First-principles data

Calculations on Ni at the Ru position in Sr2RuNbO6 [Fm-3m] (1 out of 4) with hybrid DFT (HSE06) yield a net magnetic moment of the simulation cell (spin only) of 6 Bohr magnetons and a largest single-site spin moment (m_max) of 1.705 Bohr magnetons.
Calculations on Ag at the Si position (site 2 of 2) in SiO2 (silicon(IV) oxide) [Cc] (1 out of 12) with DFT (r2SCAN) (remark: doubtful: the cell isn't fully relaxed) yield a net magnetic moment of the simulation cell (spin only) of 3 Bohr magnetons and a largest single-site spin moment (m_max) of 0.802 Bohr magnetons.
Calculations on a neutral As vacancy (next to 2 Al and 2 Ga) in Ga5AlN4As2 [Cm] (calculated in a cell of 36 atoms) with DFT (PBEsol) (remark: doubtful) yield a net magnetic moment of the simulation cell (spin only) of 0.333 Bohr magnetons and a largest single-site spin moment (m_max) of 0.052 Bohr magnetons.
With DFT (r2SCAN), we obtain for I at the Se position (next to 3 Cr and 1 Cu) in CuCr4AlSe8 [F-43m] (12.5% I substitution) a net magnetic moment of the simulation cell (spin only) of 12.97 Bohr magnetons and a largest single-site spin moment (m_max) of 3.386 Bohr magnetons.